Calculated properties

Within r2SCAN meta-GGA, BaTiN2 [P4/nmm] is found to have an elastic constant (C11) of 192 GPa, an elastic constant (C12) of 139 GPa, an elastic constant (C13) of 63.0 GPa, an elastic constant (C33) of 133 GPa, an elastic constant (C44) of 36.0 GPa and an elastic constant (C66) of 128 GPa. Within r2SCAN meta-GGA, Al₂GaRhSc₃Sn₂ [Amm2] is found to have an elastic constant (C11) of 179 GPa, an elastic constant (C12) of 60.3 GPa, an elastic constant (C13) of 60.0 GPa, an elastic constant (C22) of 158 GPa, an elastic constant (C23) of 53.5 GPa and an elastic constant (C33) of 155 GPa. Within r2SCAN meta-GGA, SrCuAg [P-6m2] is found to have an elastic constant (C11) of 84.4 GPa, an elastic constant (C12) of 48.0 GPa, an elastic constant (C13) of 31.7 GPa, an elastic constant (C33) of 51.0 GPa and an elastic constant (C44) of 23.5 GPa. Ag₂B₃Ir₄ [Amm2] was studied in r2SCAN meta-GGA, where its elastic constant (C44) equals 61.4 GPa, its elastic constant (C55) equals 60.6 GPa and its elastic constant (C66) equals 74.1 GPa.